Simulation summary

- RuAs (Pnma), -3% uniaxial strain along [001]: PET-OMat-S (machine-learned potential) volume per atom 15.6 Å³/atom
- Ga4SbAs2P (P-42m), +3% biaxial strain in the (001) plane, other dimensions held: GGA-PBE mean nearest-neighbour distance 2.528 Å, minimum first-shell coordination distance d_min of As 2.559 Å, longest As–neighbour distance in the first coordination sphere 2.559 Å
- Se (P3_121): PBEsol+D3 hole effective mass (harmonic mean over directions) 0.217 m_e [expt.: hole mass 1.4 m_e (trigonal, density-of-states)]
- ScIrSi3 (I4mm): MACE-MPA-0 (machine-learned potential) (remark: without LO-TO splitting) top zone-centre optical mode 406 cm^-1